First-principles data

compound, space group, method, mean Bader basin volume (La) [Å³], mean Bader basin volume (In) [Å³], mean Bader basin volume (Bi) [Å³]
LaInBi2, P4/mmm, r²SCAN+rVV10, 24.4, 27.2, 36.0